Relaxed structures from a DFT study of the etch step *TiCl3 + *Cl → TiCl4(g) (the Ti is an adatom, and takes Cl from the terrace) on Ti(0001) with 3.4 Cl per nm² on its terrace

They can include metastable forms and reference structures, such as a clean host or a free molecule. Learned potentials proposed many of the starting structures, and made any amorphous part.

A slab (Cl7Ti65, net moment 9.8 μB), relaxed in r2SCAN+rVV10 with the first 32 atoms held:
72
Lattice="11.7103 0 0 -5.8552 10.1414 0 0 0 22.5" pbc="T T F"
Ti 0 1.69 6
Ti 2.928 1.69 6
Ti 5.855 1.69 6
Ti 8.783 1.69 6
Ti -1.464 4.226 6
Ti 1.464 4.226 6
Ti 4.391 4.226 6
Ti 7.319 4.226 6
Ti -2.928 6.761 6
Ti 0 6.761 6
Ti 2.928 6.761 6
Ti 5.855 6.761 6
Ti -4.391 9.296 6
Ti -1.464 9.296 6
Ti 1.464 9.296 6
Ti 4.391 9.296 6
Ti 1.464 0.845 8.313
Ti 4.391 0.845 8.313
Ti 7.319 0.845 8.313
Ti 10.246 0.845 8.313
Ti 0 3.381 8.313
Ti 2.928 3.381 8.313
Ti 5.855 3.381 8.313
Ti 8.783 3.381 8.313
Ti -1.464 5.916 8.313
Ti 1.464 5.916 8.313
Ti 4.391 5.916 8.313
Ti 7.319 5.916 8.313
Ti -2.928 8.451 8.313
Ti 0 8.451 8.313
Ti 2.928 8.451 8.313
Ti 5.855 8.451 8.313
Ti 2.929 1.527 10.592
Ti 1.294 4.306 10.616
Ti 4.557 4.326 10.579
Ti 8.747 1.715 10.745
Ti 7.322 4.177 10.72
Ti 1.467 9.322 10.715
Ti 4.401 9.287 10.696
Ti 5.758 1.727 10.78
Ti 0.128 1.753 10.758
Ti -1.451 4.135 10.804
Ti 2.921 6.64 10.762
Ti 0.065 6.798 10.755
Ti 5.801 6.82 10.772
Ti -4.422 9.326 10.816
Ti -1.448 9.283 10.781
Ti -2.922 6.752 10.864
Ti 2.95 3.391 12.372
Ti 10.301 0.874 12.827
Ti 7.255 0.865 12.939
Ti 7.19 5.83 12.93
Ti 2.926 8.41 12.883
Ti 0.053 8.474 12.917
Ti 5.804 8.497 12.947
Ti 4.311 0.906 13.025
Ti 5.759 3.393 13.04
Ti 8.741 3.442 12.981
Ti -1.329 5.84 13.005
Ti 1.532 5.795 13.038
Ti 4.335 5.779 13.041
Ti 1.533 0.989 13.11
Ti -2.934 8.505 13.068
Ti 0.107 3.365 13.253
Cl 8.838 0.034 14.674
Ti 3.115 3.474 14.707
Cl 7.138 7.513 14.765
Cl -1.279 7.62 14.779
Cl -1.642 4.181 14.902
Cl 5.066 2.043 15.146
Cl 2.895 5.854 15.182
Cl 1.12 2.126 15.338

A slab (Cl7Ti65, net moment 9.4 μB), relaxed in r2SCAN+rVV10 with the first 32 atoms held:
72
Lattice="11.7103 0 0 -5.8552 10.1414 0 0 0 22.5" pbc="T T F"
Ti 0 1.69 6
Ti 2.928 1.69 6
Ti 5.855 1.69 6
Ti 8.783 1.69 6
Ti -1.464 4.226 6
Ti 1.464 4.226 6
Ti 4.391 4.226 6
Ti 7.319 4.226 6
Ti -2.928 6.761 6
Ti 0 6.761 6
Ti 2.928 6.761 6
Ti 5.855 6.761 6
Ti -4.391 9.296 6
Ti -1.464 9.296 6
Ti 1.464 9.296 6
Ti 4.391 9.296 6
Ti 1.464 0.845 8.313
Ti 4.391 0.845 8.313
Ti 7.319 0.845 8.313
Ti 10.246 0.845 8.313
Ti 0 3.381 8.313
Ti 2.928 3.381 8.313
Ti 5.855 3.381 8.313
Ti 8.783 3.381 8.313
Ti -1.464 5.916 8.313
Ti 1.464 5.916 8.313
Ti 4.391 5.916 8.313
Ti 7.319 5.916 8.313
Ti -2.928 8.451 8.313
Ti 0 8.451 8.313
Ti 2.928 8.451 8.313
Ti 5.855 8.451 8.313
Ti 2.911 1.51 10.594
Ti 1.298 4.302 10.592
Ti 4.573 4.331 10.642
Ti 8.78 1.694 10.741
Ti -1.447 4.144 10.707
Ti 1.433 9.275 10.727
Ti 4.391 9.29 10.742
Ti -4.454 9.353 10.704
Ti 0.088 1.741 10.773
Ti 5.727 1.791 10.761
Ti 7.329 4.17 10.83
Ti 2.952 6.603 10.767
Ti -2.976 6.731 10.817
Ti 0.059 6.819 10.768
Ti 5.817 6.798 10.826
Ti -1.38 9.325 10.769
Ti 2.941 3.39 12.377
Ti 7.237 0.852 12.84
Ti 10.289 0.867 12.914
Ti -1.379 5.819 12.868
Ti 2.895 8.38 12.851
Ti -2.967 8.572 12.863
Ti 4.312 0.968 13.038
Ti 8.862 3.43 12.97
Ti 1.527 5.783 13.033
Ti -0.014 8.441 12.997
Ti 5.941 8.492 12.966
Ti 1.506 0.941 13.09
Ti 0.107 3.365 13.091
Ti 7.212 5.85 13.126
Ti 5.76 3.392 13.222
Ti 4.361 5.823 13.214
Ti 2.968 3.413 14.711
Cl -1.654 7.498 14.699
Cl 2.895 10.133 14.652
Cl 7.52 4.088 14.911
Cl 5.843 7 14.907
Cl 4.875 2.005 15.26
Cl 0.884 2.194 15.264
Cl 2.714 5.773 15.251

A slab (Cl7Ti65, net moment 11.1 μB), relaxed in r2SCAN+rVV10 with the first 32 atoms held:
72
Lattice="11.7103 0 0 -5.8552 10.1414 0 0 0 22.5" pbc="T T F"
Ti 0 1.69 6
Ti 2.928 1.69 6
Ti 5.855 1.69 6
Ti 8.783 1.69 6
Ti -1.464 4.226 6
Ti 1.464 4.226 6
Ti 4.391 4.226 6
Ti 7.319 4.226 6
Ti -2.928 6.761 6
Ti 0 6.761 6
Ti 2.928 6.761 6
Ti 5.855 6.761 6
Ti -4.391 9.296 6
Ti -1.464 9.296 6
Ti 1.464 9.296 6
Ti 4.391 9.296 6
Ti 1.464 0.845 8.313
Ti 4.391 0.845 8.313
Ti 7.319 0.845 8.313
Ti 10.246 0.845 8.313
Ti 0 3.381 8.313
Ti 2.928 3.381 8.313
Ti 5.855 3.381 8.313
Ti 8.783 3.381 8.313
Ti -1.464 5.916 8.313
Ti 1.464 5.916 8.313
Ti 4.391 5.916 8.313
Ti 7.319 5.916 8.313
Ti -2.928 8.451 8.313
Ti 0 8.451 8.313
Ti 2.928 8.451 8.313
Ti 5.855 8.451 8.313
Ti 2.886 1.485 10.595
Ti 1.3 4.315 10.605
Ti 4.517 4.338 10.56
Ti 4.371 9.246 10.612
Ti 7.383 4.284 10.731
Ti -1.425 9.273 10.695
Ti 0.119 1.718 10.798
Ti 8.671 1.745 10.759
Ti 5.782 1.757 10.802
Ti -1.452 4.099 10.835
Ti 2.904 6.651 10.798
Ti -2.954 6.773 10.84
Ti 0.084 6.827 10.752
Ti 5.798 6.784 10.81
Ti -4.499 9.322 10.8
Ti 1.437 9.393 10.803
Ti 2.996 3.32 12.341
Ti 10.172 0.782 12.776
Ti 4.337 0.869 12.935
Ti 5.784 3.484 12.922
Ti -1.372 5.909 12.928
Ti 2.931 8.469 12.881
Ti 5.713 8.523 12.943
Ti -2.908 8.606 12.946
Ti 8.691 3.411 13.02
Ti 7.216 5.924 13.026
Ti -0.067 8.457 12.973
Ti 0.228 3.328 13.085
Ti 1.485 5.699 13.067
Ti 4.301 5.809 13.135
Ti 7.241 0.903 13.194
Ti 1.576 0.89 13.27
Ti 3.235 3.205 14.673
Cl 9.088 1.753 14.796
Cl -2.894 5.244 14.777
Cl -4.469 8.916 14.838
Cl 1.456 9.014 14.817
Cl 5.394 2.005 14.975
Cl 2.799 5.612 15.235
Cl 0.97 2.369 15.296

A slab (Cl3Ti64, net moment 3.4 μB), relaxed in r2SCAN+rVV10 with the first 32 atoms held:
67
Lattice="11.7103 0 0 -5.8552 10.1414 0 0 0 22.5" pbc="T T F"
Ti 0 1.69 6
Ti 2.928 1.69 6
Ti 5.855 1.69 6
Ti 8.783 1.69 6
Ti -1.464 4.226 6
Ti 1.464 4.226 6
Ti 4.391 4.226 6
Ti 7.319 4.226 6
Ti -2.928 6.761 6
Ti 0 6.761 6
Ti 2.928 6.761 6
Ti 5.855 6.761 6
Ti -4.391 9.296 6
Ti -1.464 9.296 6
Ti 1.464 9.296 6
Ti 4.391 9.296 6
Ti 1.464 0.845 8.313
Ti 4.391 0.845 8.313
Ti 7.319 0.845 8.313
Ti 10.246 0.845 8.313
Ti 0 3.381 8.313
Ti 2.928 3.381 8.313
Ti 5.855 3.381 8.313
Ti 8.783 3.381 8.313
Ti -1.464 5.916 8.313
Ti 1.464 5.916 8.313
Ti 4.391 5.916 8.313
Ti 7.319 5.916 8.313
Ti -2.928 8.451 8.313
Ti 0 8.451 8.313
Ti 2.928 8.451 8.313
Ti 5.855 8.451 8.313
Ti -0.004 1.65 10.713
Ti 1.5 4.217 10.72
Ti 4.36 4.229 10.737
Ti -0.015 6.754 10.734
Ti 2.933 6.801 10.742
Ti -4.388 9.306 10.749
Ti -1.474 9.287 10.73
Ti 2.918 1.716 10.768
Ti 5.891 1.656 10.77
Ti 8.756 1.734 10.827
Ti -1.476 4.223 10.792
Ti 7.347 4.269 10.78
Ti 5.877 6.744 10.759
Ti -2.936 6.763 10.814
Ti 1.467 9.318 10.826
Ti 4.364 9.295 10.774
Ti 4.379 0.836 12.909
Ti 0.063 3.35 12.857
Ti 5.831 3.389 12.865
Ti 1.466 5.886 12.878
Ti 4.382 5.928 12.93
Ti -2.933 8.501 12.946
Ti 5.852 8.456 12.931
Ti 1.455 0.845 12.952
Ti 10.278 0.872 12.99
Ti 2.944 3.382 12.986
Ti -1.425 5.944 13.003
Ti 7.273 5.957 13.043
Ti -0.046 8.433 12.982
Ti 2.929 8.409 13.04
Ti 8.743 3.41 13.093
Ti 7.336 0.845 13.164
Cl 8.959 1.737 14.907
Cl -2.902 5.214 14.851
Cl 1.376 9.104 14.884

A slab (Cl7Ti65, net moment 12.8 μB), relaxed in r2SCAN+rVV10 with the first 32 atoms held:
72
Lattice="11.7103 0 0 -5.8552 10.1414 0 0 0 22.5" pbc="T T F"
Ti 0 1.69 6
Ti 2.928 1.69 6
Ti 5.855 1.69 6
Ti 8.783 1.69 6
Ti -1.464 4.226 6
Ti 1.464 4.226 6
Ti 4.391 4.226 6
Ti 7.319 4.226 6
Ti -2.928 6.761 6
Ti 0 6.761 6
Ti 2.928 6.761 6
Ti 5.855 6.761 6
Ti -4.391 9.296 6
Ti -1.464 9.296 6
Ti 1.464 9.296 6
Ti 4.391 9.296 6
Ti 1.464 0.845 8.313
Ti 4.391 0.845 8.313
Ti 7.319 0.845 8.313
Ti 10.246 0.845 8.313
Ti 0 3.381 8.313
Ti 2.928 3.381 8.313
Ti 5.855 3.381 8.313
Ti 8.783 3.381 8.313
Ti -1.464 5.916 8.313
Ti 1.464 5.916 8.313
Ti 4.391 5.916 8.313
Ti 7.319 5.916 8.313
Ti -2.928 8.451 8.313
Ti 0 8.451 8.313
Ti 2.928 8.451 8.313
Ti 5.855 8.451 8.313
Ti 1.473 4.148 10.649
Ti -2.976 6.727 10.629
Ti 3.042 6.815 10.615
Ti 5.895 1.698 10.675
Ti 8.743 1.698 10.691
Ti 4.378 4.235 10.706
Ti 7.324 4.289 10.724
Ti -0.084 6.817 10.687
Ti 2.937 1.636 10.793
Ti -1.37 4.185 10.774
Ti 5.904 6.823 10.789
Ti 1.424 9.192 10.823
Ti -1.412 9.253 10.782
Ti 4.32 9.302 10.842
Ti 0.074 1.764 10.859
Ti -4.498 9.386 10.851
Ti 1.498 5.94 12.61
Ti -2.988 8.371 12.849
Ti 4.503 0.84 12.863
Ti 10.233 0.971 12.915
Ti 5.899 3.339 12.885
Ti 2.946 3.441 12.949
Ti 8.768 3.382 12.879
Ti 4.374 5.869 12.938
Ti 7.344 5.937 12.923
Ti -1.594 5.978 12.852
Ti 7.34 0.796 12.962
Ti 0.038 3.555 13.11
Ti 2.812 8.287 13.068
Ti 5.766 8.435 13.107
Ti 1.523 0.914 13.172
Ti 0.006 8.335 13.163
Cl -2.585 9.938 14.734
Cl 11.551 0.077 14.832
Cl -0.004 6.022 14.779
Cl 4.591 4.124 14.875
Ti 2.464 5.407 14.911
Cl 1.422 9.388 14.916
Cl 1.513 2.938 15.038
Cl 4.154 7.368 15.007

A slab (Cl7Ti65, net moment 11.6 μB), relaxed in r2SCAN+rVV10 with the first 32 atoms held:
72
Lattice="11.7103 0 0 -5.8552 10.1414 0 0 0 22.5" pbc="T T F"
Ti 0 1.69 6
Ti 2.928 1.69 6
Ti 5.855 1.69 6
Ti 8.783 1.69 6
Ti -1.464 4.226 6
Ti 1.464 4.226 6
Ti 4.391 4.226 6
Ti 7.319 4.226 6
Ti -2.928 6.761 6
Ti 0 6.761 6
Ti 2.928 6.761 6
Ti 5.855 6.761 6
Ti -4.391 9.296 6
Ti -1.464 9.296 6
Ti 1.464 9.296 6
Ti 4.391 9.296 6
Ti 1.464 0.845 8.313
Ti 4.391 0.845 8.313
Ti 7.319 0.845 8.313
Ti 10.246 0.845 8.313
Ti 0 3.381 8.313
Ti 2.928 3.381 8.313
Ti 5.855 3.381 8.313
Ti 8.783 3.381 8.313
Ti -1.464 5.916 8.313
Ti 1.464 5.916 8.313
Ti 4.391 5.916 8.313
Ti 7.319 5.916 8.313
Ti -2.928 8.451 8.313
Ti 0 8.451 8.313
Ti 2.928 8.451 8.313
Ti 5.855 8.451 8.313
Ti 4.398 4.089 10.61
Ti 5.921 6.836 10.613
Ti -0.001 1.629 10.714
Ti -1.578 4.241 10.709
Ti 7.277 4.265 10.739
Ti 2.809 6.795 10.69
Ti -4.367 9.27 10.712
Ti 1.457 9.31 10.672
Ti 5.933 1.669 10.794
Ti 8.831 1.681 10.819
Ti 2.907 1.764 10.815
Ti 1.591 4.269 10.76
Ti 0.01 6.635 10.822
Ti -2.87 6.808 10.759
Ti -1.513 9.325 10.776
Ti 4.392 9.268 10.847
Ti 4.444 5.944 12.564
Ti -0.052 3.452 12.773
Ti 1.478 0.758 12.913
Ti 5.796 3.47 12.941
Ti 7.261 5.959 12.921
Ti 2.84 8.43 12.924
Ti 0.019 8.473 12.891
Ti 7.386 0.742 12.981
Ti 4.399 0.896 12.974
Ti -1.531 5.847 12.965
Ti 5.92 8.421 12.982
Ti -2.959 8.467 13.007
Ti 10.333 0.913 13.095
Ti 8.643 3.376 13.084
Ti 3 3.58 13.134
Ti 1.494 5.878 13.144
Cl 0.347 1.946 14.733
Cl -1.379 7.573 14.756
Cl 4.329 7.678 14.828
Cl 8.719 1.586 14.889
Cl 4.486 2.513 14.921
Ti 4.649 5.135 14.915
Cl 7.138 4.523 14.966
Cl 2.185 4.923 15.332

A slab (Cl7Ti65, net moment 10.9 μB), relaxed in r2SCAN+rVV10 with the first 32 atoms held:
72
Lattice="11.7103 0 0 -5.8552 10.1414 0 0 0 22.5" pbc="T T F"
Ti 0 1.69 6
Ti 2.928 1.69 6
Ti 5.855 1.69 6
Ti 8.783 1.69 6
Ti -1.464 4.226 6
Ti 1.464 4.226 6
Ti 4.391 4.226 6
Ti 7.319 4.226 6
Ti -2.928 6.761 6
Ti 0 6.761 6
Ti 2.928 6.761 6
Ti 5.855 6.761 6
Ti -4.391 9.296 6
Ti -1.464 9.296 6
Ti 1.464 9.296 6
Ti 4.391 9.296 6
Ti 1.464 0.845 8.313
Ti 4.391 0.845 8.313
Ti 7.319 0.845 8.313
Ti 10.246 0.845 8.313
Ti 0 3.381 8.313
Ti 2.928 3.381 8.313
Ti 5.855 3.381 8.313
Ti 8.783 3.381 8.313
Ti -1.464 5.916 8.313
Ti 1.464 5.916 8.313
Ti 4.391 5.916 8.313
Ti 7.319 5.916 8.313
Ti -2.928 8.451 8.313
Ti 0 8.451 8.313
Ti 2.928 8.451 8.313
Ti 5.855 8.451 8.313
Ti 0.019 1.668 10.649
Ti 4.395 4.076 10.62
Ti 5.919 6.84 10.631
Ti -1.553 4.209 10.743
Ti 7.281 4.275 10.738
Ti 2.802 6.788 10.695
Ti 1.487 9.32 10.693
Ti 2.882 1.748 10.786
Ti 5.931 1.661 10.771
Ti 8.776 1.708 10.778
Ti 1.577 4.267 10.756
Ti 0.016 6.658 10.816
Ti -2.893 6.805 10.776
Ti 4.41 9.217 10.823
Ti -4.397 9.301 10.8
Ti -1.498 9.297 10.762
Ti 4.429 5.932 12.582
Ti -0.001 3.393 12.775
Ti 4.391 0.91 12.909
Ti 10.301 0.928 12.905
Ti 5.808 3.45 12.939
Ti 7.247 5.936 12.926
Ti 2.865 8.413 12.949
Ti 0.027 8.477 12.897
Ti 7.359 0.767 12.991
Ti 1.408 0.88 12.971
Ti -1.513 5.855 12.966
Ti 8.661 3.385 13.094
Ti 2.954 3.533 13.13
Ti 1.492 5.863 13.147
Ti 5.916 8.392 13.105
Ti -2.953 8.488 13.089
Cl 8.866 1.543 14.84
Cl -1.321 7.545 14.779
Cl 4.48 2.47 14.902
Ti 4.616 5.051 14.926
Cl 4.258 7.581 14.866
Cl -4.402 9.476 14.921
Cl 7.129 4.489 14.978
Cl 2.144 4.831 15.329
